Computed values

DFT-PBEsol gives Ga4Al3N3As4 (space group Imm2) (+2% biaxial strain in the (010) plane) a volume of 17.4 Å3/atom. DFT-r2SCAN predicts that AuCu5 (space group P-62m) has a volume of 12.6 Å3/atom. DFT-r2SCAN gives AgPt7 (space group R-3m) a volume of 15.5 Å3/atom. DFT-r2SCAN gives YRu2BP (space group Cmcm) a volume of 15.0 Å3/atom.